Computed values

orthorhombic AuCuTe (Cmcm)
functional: LDA
density of states within about 0.2 eV of the Fermi level: 0.158 states/eV per atom

PdNi7Ge4 (P-3m1)
functional: PBEsol
lattice constant a: 3.993 Å
lattice constant c: 10.27 Å
density: 9.455 g/cm³
mean distance to the nearest neighbour: 2.380 Å

orthorhombic Ti4N3 (Cmmm)
functional: PET-MAD-S 1.6 (machine-learned potential)
energy of formation: -1.84 eV/atom

B2 VRu
functional: TM
remark: doubtful: it includes the strain energy of another functional's geometry
energy of formation: -0.24 eV/atom

orthorhombic La2Fe2CoPtB4 (C222), +1.5% axial strain in the [001] direction
functional: r²SCAN
volume: 14.2 Å³/atom

6H-SiC, +1.8% shear, axes [11-20] and [1-100]
functional: GFN1-xTB (tight binding)
hole mass (harmonic mean over directions): 1.029 m_e
energy relative to the unstrained cell: 1.563 meV/atom
shear stress: 2.463 GPa
experiment: unstrained SiC (6H, P63mc): hole mass = 1 m_e (single overall value)

hexagonal ZrIrSi (P-62m)
functional: MS2
density of states within about 0.2 eV of the Fermi level: 0.467 states/eV per atom

orthorhombic Pb2Bi2S7 (Imma)
functional: MACE-MPA-0 (machine-learned potential)
volume: 27.0 Å³/atom

cubic RbKZnTe (F-43m), lattice fixed to that of RbKHgTe
functional: HSE06
calculated smallest direct gap: 2.271 eV
hole mass (harmonic mean over directions): 0.577 m_e
shear modulus (Hill average): 7.85 GPa
Young's modulus (Hill average): 19.39 GPa
elastic constant C11: 20.15 GPa
elastic constant C12: 8.23 GPa

trigonal SrNiPdSi (P-3m1)
functional: PET-OMat-S (machine-learned potential)
lowest optical phonon at the zone centre (negative if imaginary): 40.97 cm⁻¹

monoclinic CoRuSb2 (P21/m)
functional: r²SCAN
energy of formation: -0.11 eV/atom

tetragonal Ba4Bi2Se (I4/mmm)
functional: vdW-DF-cx
volume: 45.7 Å³/atom

monoclinic Rb4CdZnSn2 (C2/m)
functional: SG4
volume: 39.4 Å³/atom

tetragonal FeCoNi2 (I4/mmm), (001)-plane biaxial strain: +2.4%
functional: PBEsol
volume: 10.8 Å³/atom

YLuN2 (P-3m1), +2.4% biaxial strain in the (0001) plane
functional: HSE06
lattice constant a: 3.493 Å
lattice constant c: 16.54 Å
density: 8.322 g/cm³
mean distance to the nearest neighbour: 2.440 Å
shortest distance from Y to its first shell of neighbours: 2.453 Å
longest distance from Y to its first shell of neighbours: 2.455 Å

tetragonal ScPt2Cu (P4/mmm)
functional: PET-OMAD-S (machine-learned potential)
elastic constant C44: 94.35 GPa
Poisson's ratio (Hill average): 0.298
longitudinal speed of sound in a polycrystal: 4.533 km/s
transverse speed of sound in a polycrystal: 2.433 km/s
elastic Debye temperature: 329.6 K